Computed values

At the rMS-RPBEl level, a neutral P_As center (site 1 of 3) in Al7P2As5 [Imm2] (28-atom cell, μ_i = μ_i(pure element)) (remark: doubtful: it includes the strain energy of another functional's geometry) shows a defect formation energy of -0.32 eV.
At the vdW-DF2 level, a neutral Zn vacancy (5-fold site) in CaCu2Zn2 [I4/mmm] (30-atom cell, from the pure elements) (remark: doubtful: it includes the strain energy of another functional's geometry) shows a defect formation energy of -0.10 eV.
According to r²SCAN+rVV10, a neutral Vac_W center in WV2Si6 [C222] (36-atom cell, μ_i = μ_i(pure element)) (remark: doubtful: it includes the strain energy of another functional's geometry) has a defect formation energy of 3.05 eV.
At the DFT-r2SCAN level, a neutral V_P center (next to 1 Al and 3 In) in ordered In0.25Ga0.25Al0.5P [R3m] (32-atom cell, μ_i = μ_i(pure element)) shows a defect formation energy of 2.66 eV.
According to DFT (LDA), a neutral V_O center in BiCsO2 [C2/c] (32-atom cell, μ_i = μ_i(pure element)) (remark: doubtful: it includes the strain energy of another functional's geometry) has a defect formation energy of 3.09 eV.
According to DFT-HSE06, a neutral V_Ga center in GaScMg [P6_3/mmc] (36-atom cell, μ_i = μ_i(pure element)) (remark: doubtful: it includes the strain energy of another functional's geometry) has a defect formation energy of 2.42 eV.
According to DFT-HSE06, a neutral Ca vacancy (site 1 of 2) in Ca2GeS4 [P21] (28-atom cell, from the pure elements) has a defect formation energy of 5.83 eV.
At the DFT-HSE06 level, a neutral Te_S center in ordered MgS0.5Te0.5 [I-42d] (32-atom cell, μ_i = μ_i(pure element)) shows a defect formation energy of 1.22 eV.
According to r²SCAN+rVV10, a neutral V_Rh center in Rh2YCa [P4/mmm] (32-atom cell, μ_i = μ_i(pure element)) has a defect formation energy of 1.01 eV.
At the DFT-HSE06 level, a neutral Cd_Te center (site 1 of 3) in ordered Mg0.5Cd0.5S0.5Te0.5 [P3m1] (36-atom cell, μ_i = μ_i(pure element)) (remark: doubtful: it includes the strain energy of another functional's geometry) shows a defect formation energy of 3.17 eV.
At the DFT-r2SCAN level, a neutral V_Zn center (3-fold site) in Zn4Pt4Sr3 [Immm] (33-atom cell, μ_i = μ_i(pure element)) shows a defect formation energy of 1.34 eV.
At the DFT-r2SCAN level, a neutral V_Al center in AlPtY2 [P4/mmm] (32-atom cell, μ_i = μ_i(pure element)) shows a defect formation energy of 1.07 eV.
At the optB88-vdW level, a neutral Pt vacancy in Pt2Cu3 [P42/m] (40-atom cell, Cu-rich) (remark: doubtful: it includes the strain energy of another functional's geometry) shows a defect formation energy of 1.01 eV.
According to PBEsol+SOC, a neutral V_Ca center (next to 6 Ca and 6 Sr) in LaCa4Sr2 [P3m1] (28-atom cell, μ_i = μ_i(pure element)) has a defect formation energy of 1.09 eV.
At the r²SCAN+D3(BJ) level, a neutral V_Po center in HfPo [P6_3/mmc] (36-atom simulation cell, Hf-rich chemical potentials) (remark: doubtful: it includes the strain energy of another functional's geometry) shows a defect formation energy of 0.83 eV.
According to PET-OMAD-S (machine-learned potential), a neutral V vacancy in V6PdAl [Pm-3] (32-atom cell, from the pure elements) has a defect formation energy of 2.46 eV.
According to MACE-MPA-0 (machine-learned potential), a neutral V_Ta center in TaZr2Se5Te [P1] (36-atom cell, μ_i = μ_i(pure element)) (remark: doubtful: it includes the strain energy of another functional's geometry) has a defect formation energy of 3.47 eV.
At the DFT-PBEsol level, a neutral V_Pt center (site 1 of 4) in GaPt9Hf2 [P4/mmm] (24-atom cell, μ_i = μ_i(pure element)) shows a defect formation energy of 1.55 eV.
At the DFT-r2SCAN level, a neutral Zn vacancy in Cu9ZnGa2 [P4/mmm] (48-atom cell, from the pure elements) shows a defect formation energy of 1.41 eV.
According to PET-OMat-S (machine-learned potential), a neutral V_Ba center in BaB6 [Pm-3m] (28-atom simulation cell, B-rich chemical potentials) has a defect formation energy of 1.99 eV.
According to MACE-MPA-0 (machine-learned potential), a neutral Fe-on-Ni antisite (next to 4 B, 1 Fe and 10 Ni) in FeNi3B2 [C2] (36-atom cell, from the pure elements) has a defect formation energy of 0.21 eV.
According to SG4, a neutral Mg_Y center (site 1 of 2) in Y8MgS4 [C2/m] (26-atom cell, μ_i = μ_i(pure element)) (remark: doubtful: it includes the strain energy of another functional's geometry) has a defect formation energy of 1.49 eV.
At the DFT-r2SCAN level, a neutral V_Hg center (site 4 of 5) in Hg5Be2Te7 [Cm] (42-atom cell, μ_i = μ_i(pure element)) shows a defect formation energy of 1.01 eV.
At the TM level, a neutral Mg_Cd center (site 5 of 6) in Cd6MgSe6Te [R3m] (42-atom cell, μ_i = μ_i(pure element)) (remark: doubtful: it includes the strain energy of another functional's geometry) shows a defect formation energy of -1.41 eV.